{"compound": "rearranged form of bare β-Si3N4(0001)", "system": "one impact of a neutral 25 eV Br atom, incident along the normal, aimed at a point 0.1 Å from the highest Si atom, on a line that passes 0.10 Å from Si 0.6 Å below the top and 1.66 Å from N at the top, slab at 0 K, depths below the host's highest atom, negative above it", "method": "r2SCAN molecular dynamics", "remark": "one trajectory, not a mean", "net potential-energy increase ΔEp after 1.2 fs [eV]": -0.21, "net potential-energy increase ΔEp after 9.2 fs [eV]": -0.39, "net potential-energy increase ΔEp after 17.2 fs [eV]": -0.58, "net potential-energy increase ΔEp after 25.3 fs [eV]": 1.23, "net potential-energy increase ΔEp after 32.4 fs [eV]": 9.63, "net potential-energy increase ΔEp after 36.4 fs [eV]": 9.46}
{"compound": "initially bare Ge(100), with buckled dimers (p(2×2)), then modified (added F: 4.7 per nm²)", "system": "recoil ejection of GeF from the surface, kick along the outward normal to the group GeF as a whole, which has 3 Ge-Ge bonds to the surface and whose Ge lies 1.64 Å below the highest atom, 1.28 nm² cell at 0 K, one trajectory after a recoil of 6.046 eV", "method": "r2SCAN molecular dynamics", "net potential-energy increase ΔEp after 15.45 fs [eV]": 0.79, "net potential-energy increase ΔEp after 32.18 fs [eV]": 2.25, "net potential-energy increase ΔEp after 51.3 fs [eV]": 3.11, "net potential-energy increase ΔEp after 74.18 fs [eV]": 3.28, "net potential-energy increase ΔEp after 100.33 fs [eV]": 3.41, "net potential-energy increase ΔEp after 129.75 fs [eV]": 3.90}
{"compound": "hydroxylated monoclinic HfO₂(1̄11) with 2.3 terminal OH and 2.3 bridging OH per nm², after 3.1 exchanges per nm² of OH for Cl", "system": "one impact of a neutral 25 eV Ar atom, normally incident, aimed 0.33 Å from Hf at depth 1.4 Å and 1.66 Å from O at depth 0.9 Å, substrate temperature 0 K, depths relative to the highest substrate atom, negative above it", "method": "r2SCAN molecular dynamics", "remark": "one trajectory, not a mean", "net potential-energy increase ΔEp after 132.5 fs [eV]": 7.38, "net potential-energy increase ΔEp after 254 fs [eV]": 5.72}
{"compound": "clean (100) surface of TiN", "system": "one impact of a neutral 50 eV Ar atom, incident at 75° from the normal, on a line that passes 1.63 Å from N at the top and 1.45 Å from Ti 0.2 Å below the top, slab at 0 K, depths below the host's highest atom, negative above it", "method": "r2SCAN molecular dynamics", "remark": "one trajectory, not a mean", "net potential-energy increase ΔEp after 152 fs [eV]": 2.17, "net potential-energy increase ΔEp after 193.5 fs [eV]": 2.21}
{"compound": "Si0.5Ge0.5(100)-(2×1), with one H on each dimer atom, then modified (added HCl: 0.8 per nm²)", "system": "recoil ejection of SiCl from the surface, kick along the outward normal to the group SiCl as a whole, which has 1 Si-Si and 2 Si-Ge bonds to the surface and whose Si lies 1.93 Å below the highest atom, 1.22 nm² cell at 0 K, one trajectory after a recoil of 8.763 eV", "method": "r2SCAN molecular dynamics", "net potential-energy increase ΔEp after 118.64 fs [eV]": 6.25, "net potential-energy increase ΔEp after 147.24 fs [eV]": 6.91, "net potential-energy increase ΔEp after 182.44 fs [eV]": 6.66}
{"compound": "WSe₂ (monolayer)", "system": "one impact of a neutral 25 eV Ar atom, normal impact, line of incidence missing the top Se by 0.51 Å and the W 1.7 Å below the top by 1.48 Å, substrate at 0 K, z measured downward from the highest host atom, z < 0 above", "method": "r2SCAN molecular dynamics", "remark": "one trajectory, not a mean", "net potential-energy increase ΔEp after 42.4 fs [eV]": 11.21, "net potential-energy increase ΔEp after 54.7 fs [eV]": 11.87, "net potential-energy increase ΔEp after 66.8 fs [eV]": 7.60, "net potential-energy increase ΔEp after 78.3 fs [eV]": 6.86, "net potential-energy increase ΔEp after 89.5 fs [eV]": 8.13, "net potential-energy increase ΔEp after 100.7 fs [eV]": 10.00}
{"compound": "initially bare W(110), then modified (added H: 14.2 per nm²)", "system": "recoil ejection of WH from the surface, kick along the outward normal to the group WH as a whole with ligands that it shared with its neighbours, which has 10 W-W, 2 W-H and 2 H-W bonds to the surface and whose W lies 1.10 Å below the highest atom, 0.85 nm² cell at 0 K, one trajectory after a recoil of 11.74 eV", "method": "r2SCAN molecular dynamics", "net potential-energy increase ΔEp after 16.19 fs [eV]": 1.32, "net potential-energy increase ΔEp after 31.59 fs [eV]": 3.02, "net potential-energy increase ΔEp after 48.69 fs [eV]": 4.60, "net potential-energy increase ΔEp after 70.22 fs [eV]": 6.54, "net potential-energy increase ΔEp after 94.42 fs [eV]": 8.21, "net potential-energy increase ΔEp after 125.22 fs [eV]": 9.28}
{"compound": "molybdenum (100) (clean starting surface, added fluorine coverage 5.1 nm⁻²)", "system": "recoil ejection of Mo from the surface, Mo launched straight out along the surface normal, E_recoil = 7.082 eV, 9×Mo-Mo + 1×Mo-F bonds, 1.48 Å under the highest atom, A = 0.79 nm², T = 0 K, one run", "method": "r2SCAN molecular dynamics", "net potential-energy increase ΔEp after 178.55 fs [eV]": 6.16, "net potential-energy increase ΔEp after 230.73 fs [eV]": 6.05}